Compound; Space group; Case; Theory; Remark; Theoretical maximum bandgap in the neighbourhood of the Fermi energy [eV]; Theoretical electronic gap between occupied and empty levels [eV]
Zr2SiGeO8; C2; neutral O vacancy (next to 1 Si), 24-atom cell; PBEsol; doubtful: it relaxed to a cell whose proportions differ from the given one's by over 8%; 2.048; 2.048